Computed values

Formula	Space group	System	Theory	Remark	Defect formation energy [eV]
Ti3GaN2	P6_3/mmc	neutral Ga vacancy, 48 atoms per supercell, pure elements as reference	HSE06	doubtful: it includes the strain energy of another functional's geometry	3.02
Hf5TiCN5	Pm	neutral N vacancy (site 3 of 5), 24-atom cell, from the pure elements	PET-OMat-S (machine-learned potential)	-	3.20
Cd5Hg2Se7	P1	neutral native Hg interstitial, 28 atoms per supercell, pure elements as reference	PBEsol	-	1.76
Ca2Cu2PAs	P-6m2	neutral P vacancy, 24 atoms per supercell, pure elements as reference	r²SCAN+D3(BJ)	doubtful: it includes the strain energy of another functional's geometry	4.37
Co2NiCuAl4	Amm2	neutral Cu vacancy, 32 atoms per supercell, pure elements as reference	SevenNet-l3i5 (machine-learned potential)	-	0.02
Ca4PdAu2Ag	R-3m	neutral Ag vacancy, 32-atom cell, from the pure elements	r²SCAN+D3(BJ)+SOC	doubtful: it includes the strain energy of another functional's geometry	0.48
CsAgO	I4/mmm	neutral native O interstitial, 36 atoms per supercell, pure elements as reference	SevenNet-0 (machine-learned potential)	-	0.08
ZrIr2Zn	Fm-3m	neutral Ir vacancy, 32 atoms per supercell, pure elements as reference	N12	doubtful: it includes the strain energy of another functional's geometry	1.94
K2TaNbO6	Cm	neutral K vacancy (site 1 of 2), 30 atoms per supercell, pure elements as reference	SevenNet-l3i5 (machine-learned potential)	-	3.97
Pd2AuSn	P4/mmm	neutral Pd-on-Au antisite, 32-atom cell, from the pure elements	MACE-MPA-0 (machine-learned potential)	-	-0.64
HfRhPtZn	I-4m2	neutral Pt vacancy, 32 atoms per supercell, pure elements as reference	PBEsol	-	3.06
Y4RuPt3	P4/mmm	neutral Pt vacancy (site 1 of 2), 32 atoms per supercell, pure elements as reference	PBEsol	-	2.12
Ru2PtCuAl2	Cmmm	neutral Al antisite on the Cu site, 24 atoms per supercell, pure elements as reference	PET-OMAD-S (machine-learned potential)	-	-2.45
CaYRh2	P4/mmm	neutral Ca vacancy, 32-atom cell, from the pure elements	r²SCAN+rVV10	-	3.32
MgCdZn8Te10	P1	neutral Zn vacancy (site 2 of 8), 40 atoms per supercell, pure elements as reference	r2SCAN	-	2.66
SnZnSeTe	-	neutral Sn-on-Zn antisite in a sheet, 36-atom cell, from the pure elements	PET-OMAD-S (machine-learned potential)	-	0.84
Au12Cu3Zn	P4/mmm	neutral Cu vacancy (site 2 of 2), 32 atoms per supercell, pure elements as reference	PBEsol	-	0.40
Co4B3	C2/c	neutral Co antisite on the B site (9-fold site), in the boron-rich limit, using a cell of 42 atoms	PBEsol	-	4.13
Pt5S5Se4Te	P3m1	neutral O interstitial defect, 45 atoms per supercell, pure elements as reference	rVV10	-	-1.04
La6SnGe	P4/mmm	neutral Ge vacancy, 32-atom cell, from the pure elements	optB88-vdW	doubtful: it includes the strain energy of another functional's geometry	3.54
InGa7TeSe7	P3m1	neutral In antisite on the Ga site (site 4 of 7), 48 atoms per supercell, pure elements as reference	HSE06+D3(BJ)	doubtful: it includes the strain energy of another functional's geometry	-0.01
In4Ga4As3Sb5	Pmm2	neutral Sb vacancy (site 5 of 5), 32 atoms per supercell, pure elements as reference	PBEsol	doubtful	2.08
Al5N4P	I-4m2	neutral Al vacancy (site 3 of 3), 50 atoms per supercell, pure elements as reference	HSE06	doubtful: it includes the strain energy of another functional's geometry	6.36
YAuAgAl	F-43m	neutral Y antisite on the Au site, 32 atoms per supercell, pure elements as reference	PBEsol	-	2.02